[r2SCAN] Sr6MgSn(BO3)6 (R-3): K0 = 88 GPa
[r²SCAN+rVV10] Ta8Tc (I4/mmm): K0 = 219 GPa
[PBEsol] LaCuSi (#194): K0 = 89 GPa
[r2SCAN] Ti8Si (#139): K0 = 122 GPa
[r2SCAN] Na3BaGe3 (#12): K0 = 23 GPa
[r²SCAN+rVV10] Bi3SbS6 (#11): K0 = 34 GPa
[r2SCAN] Ca3Ga3Al (#12): K0 = 47 GPa
[r²SCAN+rVV10] Au4InSb3 (#187): K0 = 97 GPa